Within r2SCAN+U, trigonal MnBiSbO6 (space group P-31c) (at 600 K) is found to have a lattice thermal conductivity along the a axis of 3.2 W/mK, a κL along b of 3.2 W/mK and a lattice thermal conductivity along the c axis of 2.5 W/mK. Holes in double perovskite AlLiNa2H6 was studied in r2SCAN+SOC, where its maximum S²σ/τ at room temperature equals 15 ×10¹⁰ W/(m K² s), its maximum S²σ/τ at 600 K equals 43 ×10¹⁰ W/(m K² s) and its maximum S²σ/τ at 900 K equals 78 ×10¹⁰ W/(m K² s). Within r2SCAN+SOC, hexagonal Pt2LuB (space group P6_222) (remark: The undoped crystal's own electrons and holes change the coefficient by 10 μV/K or more up to 10²¹ per cm³ at 300 K, up to 10²¹ at 600 K and up to 10²¹ at 900 K, and the second set's often at heavier doping and lower temperature too. Those values, of which some even have their sign reversed, hang on the overlap, and on giving electrons and holes the same relaxation time. r2SCAN can close a real gap. HSE06 gives these bands no gap) is found to have a thermopower S (undoped, T = 300 K) of 14 μV/K, a thermopower S (undoped, T = 600 K) of 5 μV/K and a thermopower S (undoped, T = 900 K) of -11 μV/K. Mg3Si2O5(OH)4 (space group P31m) was studied in r2SCAN and r2SCAN+rVV10, where its largest ωLO among the polar modes equals 3851 cm-1.